With r2SCAN+rVV10, we obtain for tetragonal Pd5Pb7 (I4mm, #107) a density of electronic states g(E) within roughly 0.4 eV on either side of the Fermi level of 0.433 states/eV per atom. Calculations on monoclinic ZnAl2Se2S2 (P2, #3) with PBEsol yield a static dielectric constant of 9.0. With HSE06, we obtain for hexagonal KInO2 (P6_3/mmc, #194) (under biaxial strain of +2% in the (11-20) plane) a volume of 14.9 Å³/atom. With r2SCAN+D3(BJ), we obtain for Pt3S4TeSe (Cm) (remark: doubtful: the gap is so narrow that the bands may be inverted) a harmonic average of the effective mass of holes over crystal directions of 0.351 m_e. With r2SCAN, we obtain for tetragonal ZnZr2Sn (I4/mmm, #139) a density of electronic states g(E) within roughly 0.2 eV on either side of the Fermi level of 0.578 states/eV per atom, a mean magnitude of the group velocity on the Fermi surface of 4.806 10⁵ m/s, a ħω_p (directional average) of 4.510 eV, an unscreened plasma energy in the basal plane of 4.888 eV, a ħω_p,c of 3.637 eV and a direction-averaged ρλ of 13.10 10⁻¹⁶ Ω m². With WC, we obtain for arsenopyrite-type FeSbS a calculated electronic band gap of 0.55 eV. With PBEsol, we obtain for D022 VNi3 a phonon-limited basal-plane resistivity at 300 K of 14.13 μΩ·cm, a 300 K lattice-scattering resistivity along c of 13.53 μΩ·cm, a dimensionless electron–phonon coupling λ_el-ph of 0.190 and an electronic mean free path at T = 300 K of 9.264 nm. Calculations on tetragonal ordered InP0.25As0.5Sb0.25 (P-42m, #111) with PBEsol yield a calculated electronic band gap of 0.00 eV. With HSE06, we obtain for KLaTi2O6 (C2/m) a unit-cell edge length a of 11.37 Å, a b-axis lattice constant of 5.410 Å, a lattice parameter c of 5.885 Å, a calculated density of 3.652 g/cm³, a ⟨d_NN⟩ of 1.975 Å and a β (conventional cell) of 111.8 °. Calculations on rhombohedral Pb3Zn2Te5 (R3m, #160) with optB88-vdW yield a volume of 35.0 Å³/atom. Calculations on rhombohedral ordered ZnSnS1.5Se0.5 (R3m, #160) with PET-OMAD-S (machine-learned potential) yield a heat of formation of -0.46 eV per atom. With r2SCAN, we obtain for ScIn3Te6 (R3) a volume of 32.3 Å³/atom.